r2SCAN on r2SCAN+rVV10 geometries gives an isolated slab with 7 metal-atom layers built from bulk ferroelectric Pca21 Hf0.5Zr0.5O2 in the (010) orientation (polarization along the c axis, alternating Hf/Zr layers, bare surfaces) (remark: not checked against measurements) a surface energy γ (mean of both faces) of 2.04 J m-2, a ΔE vs. bulk monoclinic (P21/c) of 537.2 meV per cation, a relative energy of the parent bulk polymorph, referenced to bulk monoclinic P21/c of 54.6 meV per cation and a magnitude of the vacuum-level offset between the two faces of 0.08 eV.
LDA on r2SCAN+rVV10 geometries gives a vacuum-separated ZrO2 (100) slab containing 6 cation layers and constructed from the monoclinic structure (space group P21/c) (1 NH3(ads) per side per cell, cell area 28 Å²) (remark: not checked against measurements) a surface energy γ (mean of both faces, relative to the crystal and free NH3 at 0 K) of 0.78 J m-2, a relative energy (references: bulk monoclinic P21/c and free NH3, 0 K) of 223.5 meV per cation and a ΔE per adsorbed NH3 with respect to the clean film (negative when adsorption is favored) of -1.801 eV.
LDA on r2SCAN+rVV10 geometries gives a free-standing (101) film of 6 cation layers cut from rutile (P42/mnm) TiO2 (2×1 cell, with 2 NH3 taken up on each face per 50 Å² cell) (remark: not checked against measurements) a surface energy γ (mean of both faces, relative to the crystal and free NH3 at 0 K) of 0.30 J m-2 and a ΔE per adsorbed NH3 with respect to the clean film (negative when adsorption is favored) of -1.656 eV.
one-shot HSE06 on r2SCAN+rVV10 orbitals and geometries predicts that a free-standing (110) film of 5 cation layers cut from tetragonal (P42/nmc) HfO2 (indexed on a 3.6 × 3.6 × 5.2 Å cell, bare, held to its symmetry) (remark: not checked against measurements; keeps its phase only while its symmetry is held) has a surface energy γ (mean of both faces) of 1.95 J m-2 and a ΔE vs. bulk monoclinic (P21/c) of 789.6 meV per cation.
r2SCAN+rVV10//rev-vdW-DF2 gives the (301) surface of Pt2Si (I4/mmm) (outer planes as cut: Pt/Si/Pt/Pt at depths of 0.0/0.3/0.6/1.3 Å, axes: 4.0 × 4.0 × 6.0 Å) (remark: not checked against measurements) a surface energy γ of 1.98 J m-2.
LDA on r2SCAN+rVV10 geometries predicts that a free-standing (0001) film of 2 cation layers cut from hexagonal (P-3m1) La2O3 (indexed on a 3.9 × 3.9 × 6.1 Å cell, bare) (remark: not checked against measurements) has a surface energy γ (mean of both faces) of 0.96 J m-2, an energy relative to the bulk hexagonal (P-3m1) phase of 804.5 meV per cation and a magnitude of the vacuum-level offset between the two faces of 0.00 eV.
LDA on r2SCAN+rVV10 geometries predicts that a free-standing (0001) film of 3 cation layers cut from wurtzite (P63mc) AlN (2×2 cell, with 3 × (OH⁻ added on the positive face and H⁺ added on the negative face) per 33 Å² cell) (remark: not checked against measurements) has a surface energy γ (mean of both faces, relative to the crystal and free H2O at 0 K) of -0.26 J m-2 and an energy with respect to bulk wurtzite (P63mc) and gas-phase H2O at 0 K of -89.8 meV per cation.
one-shot HSE06 on r2SCAN+rVV10 orbitals and geometries gives a free-standing (110) film of 4 cation layers cut from rutile (P42/mnm) SnO2 (2×1 cell, with 1 NH3 taken up on each face per 43 Å² cell) (remark: not checked against measurements) a surface energy γ (mean of both faces, relative to the crystal and free NH3 at 0 K) of 0.64 J m-2, an energy relative to bulk rutile (P42/mnm) and isolated NH3 at 0 K of 214.3 meV per cation and a ΔE per adsorbed NH3 with respect to the clean film (negative when adsorption is favored) of -1.546 eV.
RPBE//rev-vdW-DF2 gives the (11-21) surface of Ni2Al3 (P-3m1) (outer planes as cut: Al/Ni/Al/Ni at depths of 0.0/0.4/0.7/0.9 Å, axes: 4.0 × 4.0 × 4.9 Å) (remark: not checked against measurements) a surface energy γ of 1.87 J m-2.
PBEsol gives CoSi2 (110) (fluorite structure, unreconstructed, vicinal to (111), terraces terminated by a complete Si-Co-Si trilayer, third most stable edge termination in PBEsol at mid-range chemical potentials, lowest-coordinated atom 4-fold Co, Si deficit of 1 per period relative to bulk plus terraces) (remark: not checked against measurements) a surface energy γ (chemical potentials midway between the pure elements' limits) of 2.83 J m-2.
rev-vdW-DF2 gives CuAl2 (310) (I4/mcm) (outer planes as cut: Cu2/Al/Al/Al at depths of 0.0/0.3/0.4/1.6 Å, axes: 6.0 × 6.0 × 4.9 Å) (remark: not checked against measurements) a surface energy γ (at mid-range chemical potentials) of 1.61 J m-2, a surface energy γ (Al-poor limit) of 1.59 J m-2 and a surface energy γ (Al-rich limit) of 1.63 J m-2.
optB88-vdW//rev-vdW-DF2 predicts that HfSi (101) (Pnma) (outer planes as cut: Si/Hf/Hf/Hf at depths of 0.0/0.1/1.1/1.5 Å, axes: 6.9 × 3.8 × 5.2 Å) (remark: not checked against measurements) has a surface energy γ (at mid-range chemical potentials) of 2.62 J m-2.
PBEsol on r2SCAN+rVV10 geometries predicts that a freestanding (0001)-oriented α-Ga2O3 (corundum structure, R-3c) film 5 cation layers thick (indexed with a = 5.0 Å, b = 5.0 Å, c = 13.4 Å, no adsorbates) (remark: not checked against measurements) has a surface energy γ (mean of both faces) of 1.11 J m-2, an energy relative to the bulk β (C2/m) phase of 324.5 meV per cation, an energy of the crystal that it was cut from relative to the bulk β (C2/m) phase of 24.7 meV per cation and a magnitude of the vacuum-level offset between the two faces of 0.00 eV.
LDA on r2SCAN+rVV10 geometries gives c-CeO2(100) (fluorite, Fm-3m, free-standing slab, 8 cation layers) (clean surface) (remark: not checked against measurements) a surface energy γ (mean of both faces) of 1.92 J m-2, an energy relative to the bulk cubic (fluorite, Fm-3m) phase of 440.4 meV per cation and a magnitude of the vacuum-level offset between the two faces of 0.00 eV.
RPBE//rev-vdW-DF2 gives RhSi (100) (Pnma) (outer planes as cut: Si/Rh2/Si/Si at depths of 0.0/1.0/2.1/2.8 Å, axes: 5.6 × 3.1 × 6.4 Å) (remark: not checked against measurements) a surface energy γ of 2.18 J m-2.
RPBE//rev-vdW-DF2 predicts that the (20-21) surface of VSi2 (P6222) (outer planes as cut: VSi2/VSi2/Si/VSi at depths of 0.0/0.6/1.2/1.3 Å) (remark: not checked against measurements) has a surface energy γ of 2.16 J m-2.